Simulation summary

| Formula | System | Functional | Remark | Greatest force pulling the Cl back [eV/Å] | Rise of the Cl at the greatest force [Å] | Angle of its flight from the normal (as the Cl comes clear) [degrees] | Kinetic energy of its lateral motion (as the Cl comes clear) [eV] | Kinetic energy of the slab (as the Cl comes clear) [eV] | Largest displacement in the slab (as the Cl comes clear) [Å] |
|---|---|---|---|---|---|---|---|---|---|
| β-Si3N4(0001) with 6.0 NH2 and 6.0 NH per nm², then modified (NH2 replaced by Cl: 0.7 per nm²) | recoil ejection of Cl from the surface, T = 0 K, cell area A = 1.50 nm², E_recoil = 6.45 eV, outward and ⊥ surface, Cl bound to 1 surface Si, height −0.48 Å relative to the topmost atom, single trajectory | r2SCAN molecular dynamics | the fragment may still share charge with the slab where its flight was stopped | 2.16 | 0.59 | 8 | 0.05 | 0.30 | 0.29 |